Computed values

FrAlHBr3 [Pnma] by HSE06+D3 => computed VBM–CBM gap 6.3 eV
KTaF6 [R-3m] by r2SCAN0 => computed minimum direct band gap 9.82 eV, ρ 4.49 g cm⁻³, energy above the convex hull of competing phases 9 meV per atom
gamma-TeO2 by GGA-PBE => formation energy from the elements -1.0 eV per atom [lab value: TeO2 (P41212): formation enthalpy = -77.3 kcal/mol (298 K)]
HfTiTe [P4/nmm] by r2SCAN+rVV10 => magnetic moment 0.0 μ_B/atom
CsK2As [Fm-3m] by r2SCAN+rVV10 => ρ 3.47 g cm⁻³, energy above the convex hull of competing phases -14 meV per atom, cohesive energy 1.90 eV per atom
Eu2Pd4PtAu [P4/mmm] by r²SCAN => ρ 12.78 g cm⁻³, energy above the convex hull of competing phases 80 meV per atom, cohesive energy 4.36 eV per atom, density of states at the Fermi level 1.59 per eV per atom
CsAuCl6 [R-3m] by HSE => computed VBM–CBM gap 1.8 eV
SbBO3 [P2_12_12_1] by r2SCAN+rVV10 => cell volume per atom 13 A^3/atom
SrFeSi [P4/nmm] by r²SCAN => formation energy from the elements -0.3 eV per atom
Cs2Hg3Te4 [P42/mcm] by r2SCAN+rVV10 => compression modulus 20 GPa
TiVMn3 [P4/nmm] by GGA-PBE => ρ 7.19 g cm⁻³, energy above the convex hull of competing phases 92 meV per atom, cohesive energy 4.65 eV per atom, density of states at the Fermi level 0.82 per eV per atom
KMoF4 [Cmcm] by r²SCAN => cell volume per atom 17 A^3/atom